| Compound | Space group | Functional | Result |
|---|---|---|---|
| CaCuB | No. 187 | DFT (PBEsol) | lowest optical-branch frequency at the BZ center (negative for an imaginary mode) 172.7 cm-1 |
| Cu2Si | No. 166 | DFT (PBEsol) | lowest optical-branch frequency at the BZ center (negative for an imaginary mode) 64.87 cm-1; phonon-induced electrical resistivity parallel to the basal plane at room temperature 10.00 micro-ohm cm; phonon-limited resistivity along the c axis at room temperature 13.41 micro-ohm cm; electron-phonon coupling strength λ 0.453; electron mean free path (EMFP) at room temperature 9.292 nm |